Calculated properties

PBEsol predicts that HfW2TiSi8 (Amm2) has a volume per atom of 14.4 Å3/atom.